a-InGaZnO (In:Ga:Zn = 3:1:2), O atom (bonded to 3 In and 1 Zn at 2.02 to 2.28 Å), quenched, defect-free, sample ID 6 by HSE06 on r2SCAN geometries (remark: such values missed their lab check; a learned potential made the glass) → nuclear quadrupole coupling constant C_Q of ¹⁷O -2.04 MHz
cleavage of the Si–O bond by NH₃ in water for the Si(OH)F₂-OSiH₃ cluster model of SiO₂, 3 added explicit waters, c(etchant) = 1 mol/L, along the associative path by ωB97M-V/C-PCM//B3LYP-D4 (remark: this method missed its lab check) → ΔG(separated reactants → adduct IM3) at 25 °C 50.3 kJ mol⁻¹, Gibbs free energy of the fourth transition state (Si-O bond cleavage) relative to the separated reactants at 25 °C 48.8 kJ mol⁻¹, relative free energy of the product complex (PC) at 25 °C, with the sum of the isolated reactants set to zero 22.3 kJ mol⁻¹
(0001) surface of β-Si₃N₄ with NH₂ and NH coverages of 6.0 and 6.0 nm⁻², Hf atom (in C4H12HfN2; bonded to 2 N, and to 3 N of the surface) of the adsorbed product of the step N-H* + N-Hf(NMe2)3* → (N)2Hf(NMe2)2* + HNMe2 (earlier: Hf(NMe2)4 binds at N-H and loses NMe2 as HNMe2), 0.67 nm⁻² coverage by r2SCAN+rVV10 (remark: the product may have lower forms) → minimum bond distance r_min(Hf–N) 2.04 Å, d_max(Hf–N) 2.05 Å, shortest Hf–N_surf bond distance 2.10 Å, max. Hf-N bond length (adsorbate-substrate) 2.49 Å, height h above the top non-H atom of the adsorbate-free slab 1.1 Å
acetic acid adsorbed on bare Pd(111), coverage 0.95 per nm², intact by r2SCAN+rVV10 (remark: this method missed its lab check) → adsorbate binding energy Eb (more negative = stronger binding) -0.88 eV
wurtzite AlN with C on 2.08% of the anion sites and O on 2.08% of the anion sites, stress-free, Al48CN46O cell by HSE06 → κ⊥ (static, perpendicular to c, fixed strain) 7.73, ε33^S (static) 9.61
clean Ru(0001) surface, reaction HfCl4 → HfCl3* + Cl* at a full inhibitor layer of 1,3-dimethylimidazol-2-ylidene (bound by IMe → C5H7N2* + ½ H2; 3.8 per nm²), simulation cell cross-section 1.57 nm² by r2SCAN+rVV10 (remark: not checked against measurements; an unconfirmed saddle) → apparent barrier (transition state vs. separated reactants) 1.24 eV, reaction barrier from the adsorbed state 1.75 eV, ΔE‡ shift of the TS level by the inhibitor (inhibited − uninhibited, best site on each) 4.06 eV
the gas-phase dissociation SiF2(OEt)⁻ → SiF2⁻ + OEt by ωB97M-V//ωB97X-D3(BJ) (remark: not checked against measurements; a structure keeps a stray imaginary mode) → energy of dissociation at 0 K 4.58 eV
silicon (Si), Tl(Si), most stable geometry for each charge state by HSE06 → V_rel (q = 0) 12.7 Å^3, strain derivative of the formation energy in charge state 0 under tensile biaxial strain in the (001) plane -97 meV/%, strain sensitivity of the defect formation energy under [110] uniaxial tensile stress, signed minimum over orientations (q = 0) -71 meV/%, strain derivative of the defect formation energy for uniaxial stress along [110] (tensile strain positive), charge state 0, maximum over defect orientations -20 meV/%
amorphous InGaZnO4, O atom (bonded to 1 In, 2 Ga and 1 Zn at 1.90 to 2.20 Å), defect-free, quenched sample 4 by LAK on r2SCAN geometries (remark: such values missed their lab check; a learned potential made the glass) → nuclear quadrupole coupling constant C_Q of ¹⁷O -2.42 MHz
bare (100) face of TiN, C atom (bonded to 2 H and 2 C; one of 2 alike) of intact adsorbed 3-hexyne, 0.86 nm⁻² coverage by PBEsol ΔSCF on r2SCAN+rVV10 geometries (remark: its lab check passed, but had no case like this; a bond of the surface opens; the hole is probably overscreened in this small cell) → EB(C 1s) (EF = 0, calibrated to one experimental line) 285.59 eV
missing O atom with 2 H atoms added, near the boundary of amorphous Al₂O₃ on amorphous InGaZnO₄, within non-crystalline InGaZnO₄, 1.5 Å from interface no. 1 by HISS (remark: one site in one model; a nearby site is lower; a lower state of another sort isn't counted; a lower structure may be missing; not checked against measurements) → energy released on binding 2 free H atoms at constant charge +2 6.06 eV
H2 adsorbed on Rh(111) precovered with 2.5 acac per nm², 1.57 nm² cell, acac: acetylacetonate by optB88-vdW//rev-vdW-DF2 (remark: the same calculation in rev-vdW-DF2 missed its lab check on clean surfaces; it may split as it lands; the clean surface's cell may differ in width) → shift in adsorption energy vs. the clean surface (positive if weaker) 0.10 eV
amorphous HfO₂ surface bearing 6.7 OH groups per nm², tetrakis(dimethylamido)hafnium adsorbed on a full inhibitor layer of acetylacetone (enol) (bound by Hacac + OH* → C5H7O2* + H2O; 3.3 per nm²), less one molecule per cell,, simulation cell cross-section 1.19 nm² by transition-state theory on r2SCAN+rVV10 (remark: not checked against measurements; one patch of a glass that a learned potential made; with estimated vibrations) → Arrhenius E_des for intact molecular desorption at 250 °C 0.65 eV, base-10 logarithm of the Arrhenius A factor for non-dissociative desorption in s⁻¹ at 250 °C 19.1, base-10 logarithm of the rate constant for desorption of the intact molecule in s⁻¹ at 150 °C 11.3, base-10 logarithm of the rate constant for desorption of the intact molecule in s⁻¹ at 250 °C 12.8
(111) surface of iridium carrying 1.0 Br per nm² on the terrace, etch step *IrBr2 + *Br → IrBr3(g) (the Ir is an adatom, and takes Br from the terrace), 1.02 nm^2 surface supercell by RPBE//r2SCAN+rVV10 (remark: not checked against measurements; a higher saddle may lie on the way; the product is barely a minimum) → reverse barrier from the adsorbed products 0.01 eV
electron-induced ionization and fragmentation of an isolated HSCH₂CH₂SH molecule into a rearranged CH₂CH₂SH⁺ ion and a neutral SH fragment (2 outgoing electrons), parent molecule: 1,2-ethanedithiol by CCSD(T)//ωB97X-D3(BJ) (remark: not checked against measurements) → thermodynamic energy threshold E_thr at 0 K 9.82 eV
amorphous-phase Ga₂O₃, O atom (bonded to 3 Ga; 3.62 Å from the defect) at an O vacancy (charge 0; the missing O was bonded to 3 Ga; nearest metals Ga at 1.6 Å, Ga at 1.6 Å, Ga at 3.0 Å, Ga at 3.1 Å and Ga at 3.8 Å) by r2SCAN (remark: not checked against measurements; a learned potential made the glass; with the core hole its sign may differ) → initial-state O 1s core-level binding energy shift relative to the O average in the defect-free film 0.10 eV, initial-state O 1s core-level binding energy shift relative to the same atom in the defect-free structure -0.08 eV